MgTi2C (P63/mmc) | GGA-PBEsol | volume 15.1 Å³ per atom
Ti2NbB4(1 0 0) (Immm, #71), 7.6 Å thick layer | HSE12+SOC | calculated band gap 0.00 eV
Ca6Sn2NS (Fm-3m, #225), Sr on the Ca site, 1 out of 18 | LDA | density of states within about 0.4 eV of the Fermi level 0.522 states/eV per atom
Co2ZrSi2 (I4/mmm, #139), Cd on the Co site, 25% Cd doping | WC | density of states within about 0.4 eV of the Fermi level 0.616 states/eV per atom